Simulation summary

r²SCAN run on ScPt/SiGe(100) finished: interfacial energy per unit area (γ_int) = 0.50 J m⁻²
r²SCAN run on YRh5/β-Ga2O3(-201) finished: interfacial energy per unit area (γ_int) = -0.21 J m⁻²
HSE06 + SOC run on interface of Zn0.375Mg0.625S0.9375Te0.0625 with Hg0.5625Zn0.4375S, (001) orientation, at the in-plane lattice constant of ZnSe finished: barrier height for electrons going from Zn0.375Mg0.625S0.9375Te0.0625 to Hg0.5625Zn0.4375S = -1.554 eV, barrier height for holes going from Zn0.375Mg0.625S0.9375Te0.0625 to Hg0.5625Zn0.4375S = -0.329 eV, computed band gap of Zn0.375Mg0.625S0.9375Te0.0625 = 3.283 eV, computed band gap of Hg0.5625Zn0.4375S = 1.400 eV
r²SCAN+rVV10 run on Cmcm HfGe2(010) on Pnma La2TiO5(001) finished: shortest nearest-neighbor distance across the interface = 2.00 Å, dipole potential step across the interface = 1.80 eV
r²SCAN+rVV10 run on I41/amd Mo2N(100) on P63/mmc Ti2AlN(0001) finished: ideal work of separation (W_sep) = 5.02 J m⁻², shortest nearest-neighbor distance across the interface = 1.95 Å, Φ(Mo2N) − Φ(Ti2AlN) = -0.84 eV
r²SCAN with HSE06 band edges run on ReB2/6H-SiC(0001) (remark: this method failed its lab check) finished: n-type barrier height = -0.01 eV, p-type barrier height = 2.92 eV
r²SCAN+rVV10 with dielectric-dependent hybrid r²SCAN band edges run on F-43m GaP(110) on I-42d ZnSiAs2(110) (remark: not checked against measurements) finished: barrier height for holes going from GaP to ZnSiAs2 = -0.39 eV, barrier height for electrons going from ZnSiAs2 to GaP = 0.14 eV
r²SCAN+rVV10 run on vertical MoTeSe/CdPSe3 heterostructure of monolayers finished: E_bind = 15.42 meV Å⁻², interlayer distance = 3.511 Å, interlayer dipole step = 0.083 eV
r²SCAN with HSE06 band edges run on Hf3Si2/Si(100), with Te segregated at the interface (remark: this method failed its lab check) finished: n-type barrier height = 0.25 eV, p-type barrier height = 0.87 eV
r²SCAN+rVV10 with HSE06 band edges run on P-4m2 InGaAs2(001) [zincblende (100)] on Fd-3m Si(100) finished: barrier height for holes going from InGaAs2 to Si = -0.31 eV, barrier height for electrons going from Si to InGaAs2 = -0.87 eV
r²SCAN+rVV10 with HSE06 band edges run on Bi4O7(010) [P-1] on a RbDyS2(0001) [R-3m] substrate (remark: 4f levels left out) finished: barrier height for holes going from Bi4O7 to RbDyS2 = -0.35 eV, barrier height for electrons going from RbDyS2 to Bi4O7 = -1.40 eV
r²SCAN with hybrid band edges run on amorphous Sr0.6Hf0.4O1.4 on 4H-SiC (remark: a learned potential made the glass) finished: hole tunneling barrier = 2.425 eV